Calculated properties

## ScCoNiSn in F-43m
DFT (PBEsol) results
remark: the magnetic order is undecided
largest site-resolved magnetic moment: 0.47 μ_B
μ_0M_s: 0.00 T
magnitude of the spin polarisation P at the Fermi energy: 0.00 %
E(lowest non-FM order) − E(FM): -1 meV per magnetic atom